1. ScZr2Al in I4/mmm, #139: DFT-r2SCAN absorption cross section per particle volume (C_abs/V) for a small sphere immersed in water, 400 to 700 nm 14 μm²/μm³, absorption cross section per particle volume (C_abs/V) for a small sphere immersed in water, 700 to 1350 nm 4.4 μm²/μm³
2. CsCoCl3·2H2O in Pcca: DFT-HSE06 largest magnitude of the magnetisation integrated over one Co-centred atomic sphere 2.62 μB [observed: ordered moment 2.5 μB (for Co, neutron scattering)]
3. KLaS2 in P6_3/mmc, #194: r2SCAN+rVV10 electron effective mass for density of states calculations 1.7 m₀, effective density of states for electrons at T = 300 K 5.3e+19 per cm³, energy difference between the first and second conduction bands 0.26 eV, m_h 1.7 m₀, valence-band density-of-states effective mass 6.1 m₀, effective density of states in the valence band at 300 K 3.8e+20 per cm³
4. Cu2AuGa in P4/mmm: DFT-r2SCAN width of the photon-energy range with hyperbolic dispersion 0.00 eV, average interband dielectric loss factor ε″ over the 800–2500 nm band 14